Simulation summary

Hf2TaWC4 (Pmmn), dilute Cu solute; PBEsol; E_sol(Cu): 2.34 eV; E_sol(Cu) at the solubility limit: 2.34 eV; lattice volume change per dissolved copper atom: 9.3 Å³; enthalpy of solution at saturation relative to that from the pure element: 0.00 eV
La5Ni3Ga2Si3IF (R3m); r²SCAN+rVV10; ΔHf: -1.16 eV/atom
Sr2InSb2F (P4_2/mcm); r²SCAN+rVV10; computed energy gap: 1.10 eV
NiRh8 (I4/mmm); r2SCAN; ΔHf: 0.03 eV/atom
strontium pyrotantalate (Cmcm); r²SCAN+rVV10; modulus of rigidity: 77 GPa; elastic modulus: 195 GPa
GdAl31O48 (P1); r2SCAN; ΔHf: -3.19 eV/atom
LiAlSiO4 (Pnma); r2SCAN; K0: 147 GPa
ZnGaSbTe (Pmm2), no spin; r²SCAN+rVV10; computed energy gap: 0.89 eV
Ba15GdSc16O40 (Pm); r2SCAN; atomic volume: 15.5 Å3/atom
BeSiAs2 (Pmc2_1); r2SCAN; K0: 84 GPa
Li2Ti2Ir2O9 (P-3c1); a learned potential, on a structure that the potential relaxed and DFT didn't; equilibrium volume V0 from ML force field relaxation only (no DFT relaxation): 10.24 Å3/atom; MLIP formation energy (MLIP-relaxed structure, no DFT relaxation): -2.052 eV/atom; ML-potential decomposition energy (negative if stable, structure relaxed by the potential and not by DFT): 111 meV atom⁻¹
chalcopyrite zinc silicon phosphide; r2SCAN; D_calc: 3.41 g/cm^3; cohesive energy: 3.63 eV/atom [observed: density = 3.35 g/cm³ (298 K, pycnometry)]